Computed values

Task: estimate the PBEsol, from the optical spectrum result for In2CaTe (I4/mmm, No. 139) (wavelength: 633, thickness: 10).
Answer: intraband plasma energy ħω_p 5.89 eV

Task: estimate the r²SCAN+rVV10 result for AgRbClF2 (I4/mcm, No. 140).
Answer: lowest of the three principal plasma energies 1.50 eV

Task: estimate the r²SCAN+rVV10 result for CuLi2Br2Cl (P3m1, No. 156).
Answer: cell volume per atom 22.2 Å³/atom

Q: What does DFT-r2SCAN give for double perovskite calcium magnesium tungstate?
A: The high-frequency dielectric constant ε_∞ (r2SCAN) is 4.08.